1. SiO2 on pseudomorphic Si0.75Ge0.25(001) with the in-plane lattice constant of Si, Si dangling bond (backed by two Si and one Ge, a model of the Pb1 centre) near the interface, 1.0 Å into the Si0.75Ge0.25 from interface 1, total charge 0, reaction: Si• + HF → Si-F + H: HSE06 + transition-state theory with a kT/h prefactor (remark: one path at one site in one model; a route with other bond changes is lower; an end point may not be fully relaxed; more than one step, with one saddle converged; not checked against measurements) log10 of the backward rate constant in s⁻¹, including ZPE correction, at 125 °C -3.2, log10 of the backward rate constant in s⁻¹, including ZPE correction, at 400 °C 3.6
2. bixbyite In2O3 (space group Ia-3), Sn on In's site next to interstitial O, charge +1, on the In site with 6 O at 2.13 to 2.23 Å, atom: O with 1 O at 1.49 Å, 1 Sn at 2.02 Å and 1 In at 2.22 Å, part of the defect: HSE06 ΔSCF on r2SCAN geometries (remark: such values missed their lab check) O 1s core-level binding energy shift from the defect-free crystal 2.62 eV
3. hydroxylated monoclinic HfO2(-111), with 2.3 terminal OH and 2.3 bridging OH per nm², band of the bend of OH bonded to two Hf (the higher in wavenumber of 2 such; one mode per cell) at the reacting site before the step O-H* + SiMe3Cl → O-SiMe3* + HCl, 1.3 nm² cell: GGA-PBEsol (remark: such values missed their lab check in r2SCAN+rVV10) harmonic vibrational wavenumber ν̃ 1147 cm^-1
4. clean Si(001)-2x1 with its in-plane lattice constant changed by +3.0%, reaction Si2H6(g) → SiH3* + SiH3* (dissociative adsorption; the two halves go to facing atoms of two dimer rows) at whichever two nearby dimer atoms give the lowest path (bare Si and bare Si), 2.51 nm² surface cell: transition-state theory on HSE06-D3(BJ)//r2SCAN+rVV10 (remark: r2SCAN+rVV10 missed its lab check on barriers; a bare dimer is flat rather than buckled in some state; a barrierless path may exist; a spin crossing wasn't calculated; its electronic state is in doubt; on this stretched face a flat dimer may be lower) log10(k/s⁻¹) from the adsorbed state at 800 °C 10.0, log10(k/s⁻¹) from the adsorbed state at 1000 °C 10.4
5. SiHBr3 adsorbed on Si-terminated C54-TiSi2(111): r2SCAN+rVV10//rev-vdW-DF2 (remark: the same calculation in rev-vdW-DF2 missed its lab check on binding energies; some starts fell apart, so it may be short-lived) adsorption Gibbs free energy ΔG_ads(T, p) at T = 200 °C and p = 10 Pa, harmonic approximation 0.83 eV, adsorption Gibbs free energy ΔG_ads(T, p) at T = 300 °C and p = 10 Pa, harmonic approximation 1.08 eV, adsorption Gibbs free energy ΔG_ads(T, p) at T = 400 °C and p = 10 Pa, harmonic approximation 1.33 eV
6. gas-phase reaction PCl2(NMe2) → PCl2 + NMe2: ωB97M(2)//PBE0-D3(BJ) (remark: not checked against measurements) bond dissociation enthalpy at 298 K 312.5 kJ/mol
7. nickel monosilicide (space group Pnma, no. 62), neutral vacant Si site (Va_Si), Δμi ≤ 0 and vacancy E_f ≥ 0 as the only bounds on the rich limits, no limits from other compounds: RPBE on r2SCAN geometries (remark: not checked against measurements) energy of formation at Ni-rich chemical potentials 0.56 eV, energy of formation at Si-rich chemical potentials 1.49 eV
8. gas-phase reaction InF2Cl → InFCl + F: r2SCAN-D4//PBE0-D3(BJ) (remark: not checked against measurements) bond dissociation enthalpy at 298 K 425.6 kJ/mol
9. first transition state in the aqueous cleavage of the B-O bond of [B(OH)2F-OSiH3]⁻ (a cluster model of borosilicate glass) by OH⁻, 3 further explicit waters, etchant at 1 mol/L, dissociative path; at this point: B-O breaks: ωB97M-V/SMD//B3LYP-D4 (remark: continuum solvation is poor at so high a charge) Wiberg bond index of the B–O bond to the leaving group 0.27, IAO charge on the central B atom 0.90 e, IAO charge on the leaving O -1.00 e
10. CCN* → C2* + N* on the Si-terminated TaSi2(10-12) surface: r2SCAN+rVV10//rev-vdW-DF2 (remark: not checked against measurements; the surface itself rearranges) surface reaction energy ΔE, each adsorbate in its own cell -0.17 eV
11. 4H-SiC (P63mc) doped with boron to 3.0×10²¹ cm⁻³ (6.25% of the silicon sites), periodic supercell, dopant charge state q = 0, h site next to 4 C, undoped r2SCAN cell parameters, site point group 3m, SOC not included: r²SCAN (remark: not checked against measurements; another form is close in energy, and other methods may prefer it) depth of the Fermi level below the VBM (pristine host, same hole density, compensating jellium) 0.331 eV
12. clean (100) facet of Cu, reaction aniline → NHPh* + H* (by N-H scission), 1.01 nm² supercell: rev-vdW-DF2//r2SCAN+rVV10 (remark: r2SCAN+rVV10 missed its lab check on barriers) activation energy from the adsorbed state 1.18 eV, transition-state energy relative to the separated reactants 0.25 eV
13. amorphous In-Ga-Zn oxide (In:Ga:Zn = 1:3:6), Zn atom (bonded to 3 O; to 4 O without the defect; 2.20 Å from the defect) at an O vacancy (charge 0; the missing O was bonded to 1 Ga and 2 Zn; nearest metals Zn at 1.6 Å, Ga at 1.6 Å, Zn at 2.2 Å, Zn at 2.6 Å and Ga at 3.3 Å): LAK on r2SCAN geometries (remark: such values missed their lab check; a learned potential made the glass) C_Q(⁶⁷Zn) 48.4 MHz
14. a free-standing (-111) film of 5 cation layers cut from monoclinic (P21/c) ZrO2, 1×2 cell, bare: r2SCAN+rVV10 (remark: not checked against measurements) average cation Bader charge in cation layer 1 from the surface (averaged over both surfaces) 2.64 e, average cation Bader charge in cation layer 2 from the surface (averaged over both surfaces) 2.68 e, average cation Bader charge in cation layer 3 from the surface (averaged over both surfaces) 2.67 e
15. Cu-Au compound Cu3Au (space group Pm-3m, no. 221), shear displacement of 1/6[11-2] across the (111) slip plane, d = 2.16 Å between the atomic planes on either side of the cut: LDA on r2SCAN geometries (remark: not checked against measurements) unstable stacking-fault energy, relaxed only along the normal 217 mJ/m², GSFE at full slip (normal relaxation only) 188 mJ/m²
16. the (100) surface of polar orthorhombic (Pca21) Hf0.5Zr0.5O2, polar axis c, with water at a chemical potential of -1.5 eV from a free molecule's energy at 0 K, lowest termination found: r2SCAN+rVV10 (remark: this method missed its lab check) surface energy 1.50 J/m²